{"formula": "HfNb3S6Te2", "sg": "P3m1, #156", "xc": "rVV10", "density of states N(E) averaged over approximately EF ± 0.4 eV [states/eV per atom]": 0.654}
{"formula": "Cu3Au-type PtNi3", "xc": "rev-vdW-DF2", "density of states N(E) averaged over approximately EF ± 0.4 eV [states/eV per atom]": 1.555, "spin polarization near the Fermi level [%]": -49.57, "largest atomic spin magnetic moment [Bohr magnetons]": 0.682}
{"formula": "ordered Ba0.5Ca1.5Ag", "sg": "P4mm, #99", "xc": "DFT-r2SCAN", "density of states N(E) averaged over approximately EF ± 0.4 eV [states/eV per atom]": 0.838, "max. Γ phonon freq. (computed cell) [cm^-1]": 176.2}
{"formula": "YAgZn", "sg": "P-6m2", "case": "on the lattice of YAgAl", "xc": "DFT-HSE06", "density of states N(E) averaged over approximately EF ± 0.4 eV [states/eV per atom]": 0.575}
{"formula": "Fe2CuPt", "sg": "P4/mmm, #123", "xc": "BEEF-vdW", "density of states N(E) averaged over approximately EF ± 0.4 eV [states/eV per atom]": 0.682, "spin polarization near the Fermi level [%]": -58.73, "largest atomic spin magnetic moment [Bohr magnetons]": 2.872}
{"formula": "V4S5Te3", "sg": "P3m1", "xc": "r2SCAN+D3(BJ)", "density of states N(E) averaged over approximately EF ± 0.4 eV [states/eV per atom]": 0.616, "spin polarization near the Fermi level [%]": 71.68, "largest atomic spin magnetic moment [Bohr magnetons]": 1.318}
{"formula": "Rb2AuBr3Cl", "sg": "Amm2", "xc": "N12", "density of states N(E) averaged over approximately EF ± 0.4 eV [states/eV per atom]": 0.347}
{"formula": "Mo2IrAl9", "sg": "P312, #149", "xc": "vdW-DF-C09", "density of states N(E) averaged over approximately EF ± 0.4 eV [states/eV per atom]": 0.331}
{"formula": "LaCeIr2Ga6", "sg": "Amm2, #38", "xc": "LAK", "density of states N(E) averaged over approximately EF ± 0.4 eV [states/eV per atom]": 0.915}
{"formula": "In3Al2GaSb6", "sg": "C2/m, #12", "xc": "WC", "density of states N(E) averaged over approximately EF ± 0.4 eV [states/eV per atom]": 0.524}
{"formula": "ordered Ba0.5Sr0.5NiO3", "sg": "Fm-3m, #225", "xc": "rev-vdW-DF2+SOC", "remark": "doubtful", "density of states N(E) averaged over approximately EF ± 0.4 eV [states/eV per atom]": 1.067}
{"formula": "ReSn4", "sg": "I4/mmm, #139", "xc": "HSE12s", "density of states N(E) averaged over approximately EF ± 0.4 eV [states/eV per atom]": 0.240}
{"formula": "K2AgF5", "sg": "P4/mmm, #123", "xc": "r2SCAN+D3(BJ)", "density of states N(E) averaged over approximately EF ± 0.4 eV [states/eV per atom]": 0.423}
{"formula": "PtTiNb2S8", "sg": "P3m1, #156", "case": "ε_biax = +1.2% in the (0001) plane", "xc": "HSE12s+SOC", "density of states N(E) averaged over approximately EF ± 0.4 eV [states/eV per atom]": 0.318}
{"formula": "AuPt2", "sg": "C2/m, #12", "xc": "DFT-r2SCAN", "density of states N(E) averaged over approximately EF ± 0.4 eV [states/eV per atom]": 1.147}
{"formula": "ordered SnTeS0.25Se0.75", "sg": "Cm, #8", "xc": "DFT (LDA)", "density of states N(E) averaged over approximately EF ± 0.4 eV [states/eV per atom]": 0.555}
{"formula": "MgOsO4", "sg": "Pnc2, #30", "xc": "TM", "density of states N(E) averaged over approximately EF ± 0.4 eV [states/eV per atom]": 0.568}
{"formula": "In3AsS2", "sg": "C2/m, #12", "xc": "DFT-PBEsol", "density of states N(E) averaged over approximately EF ± 0.4 eV [states/eV per atom]": 0.268}
{"formula": "La3Y3Zn3AlGa2", "sg": "Imm2", "xc": "DFT-r2SCAN", "density of states N(E) averaged over approximately EF ± 0.4 eV [states/eV per atom]": 0.686, "max. Γ phonon freq. (computed cell) [cm^-1]": 229.4, "enthalpy of mixing ΔH_mix from the F-43m end members LaYZnAl and LaYZnGa [meV/atom]": -1.420}
{"formula": "Fe2RuAl3", "sg": "P4/mmm, #123", "xc": "PBEsol+SOC", "density of states N(E) averaged over approximately EF ± 0.4 eV [states/eV per atom]": 1.001, "largest atomic spin magnetic moment [Bohr magnetons]": 0.796, "maximum on-site orbital magnetic moment (absolute value) [Bohr magnetons]": 0.044}
{"formula": "LiIn3Mn4Sn4", "sg": "I4mm, #107", "xc": "DFT-HSE06", "density of states N(E) averaged over approximately EF ± 0.4 eV [states/eV per atom]": 0.267, "spin polarization near the Fermi level [%]": 0.75, "largest atomic spin magnetic moment [Bohr magnetons]": 4.443}
{"formula": "Zr3C", "sg": "C2/m, #12", "xc": "vdW-DF3-opt2", "density of states N(E) averaged over approximately EF ± 0.4 eV [states/eV per atom]": 0.878}
{"formula": "Mo2WAl9", "sg": "Fmmm, #69", "xc": "vdW-DF2", "density of states N(E) averaged over approximately EF ± 0.4 eV [states/eV per atom]": 0.439}
{"formula": "AuPdSn", "sg": "Imm2, #44", "xc": "DFT (LDA)", "remark": "doubtful: it relaxed to a cell whose proportions differ from the given one's by over 8%", "density of states N(E) averaged over approximately EF ± 0.4 eV [states/eV per atom]": 0.368}
{"formula": "PtPd2Tl", "sg": "C2/m, #12", "xc": "optB88-vdW", "density of states N(E) averaged over approximately EF ± 0.4 eV [states/eV per atom]": 0.823}
{"formula": "IrPt3Rh4", "sg": "R-3m, #166", "xc": "DFT-PBEsol", "density of states N(E) averaged over approximately EF ± 0.4 eV [states/eV per atom]": 1.456, "Voigt–Reuss–Hill shear modulus [GPa]": 142.7, "Young's modulus (Voigt–Reuss–Hill average) [GPa]": 370.4, "second-order elastic constant C11 [GPa]": 509.3, "second-order elastic constant C12 [GPa]": 217.6, "second-order elastic constant C13 [GPa]": 190.3}
{"formula": "MgCr2O5", "sg": "Cmcm, #63", "xc": "DFT-PBEsol", "density of states N(E) averaged over approximately EF ± 0.4 eV [states/eV per atom]": 0.339, "spin polarization near the Fermi level [%]": 91.00, "largest atomic spin magnetic moment [Bohr magnetons]": 1.917}
{"formula": "InYAl4", "sg": "P-3m1", "xc": "DFT-PBEsol", "density of states N(E) averaged over approximately EF ± 0.4 eV [states/eV per atom]": 0.498, "second-order elastic constant C11 [GPa]": 107.4, "second-order elastic constant C12 [GPa]": 56.93, "second-order elastic constant C13 [GPa]": 46.73, "second-order elastic constant C33 [GPa]": 142.0, "second-order elastic constant C44 [GPa]": 9.06}
{"formula": "CoPt2Cu", "sg": "C2/m, #12", "xc": "HSE12", "density of states N(E) averaged over approximately EF ± 0.4 eV [states/eV per atom]": 0.319, "spin polarization near the Fermi level [%]": -18.00, "largest atomic spin magnetic moment [Bohr magnetons]": 2.433}
{"formula": "LaY3Ag2", "sg": "P4/mmm, #123", "xc": "PBEsol+SOC", "density of states N(E) averaged over approximately EF ± 0.4 eV [states/eV per atom]": 1.106}
{"formula": "CaZr2Ir2", "sg": "Fmmm", "xc": "AM05", "density of states N(E) averaged over approximately EF ± 0.4 eV [states/eV per atom]": 0.658}
{"formula": "ordered GeAs0.5P0.5", "sg": "I41md, #109", "xc": "HISS", "density of states N(E) averaged over approximately EF ± 0.4 eV [states/eV per atom]": 0.205, "max. Γ phonon freq. (computed cell) [cm^-1]": 343.7}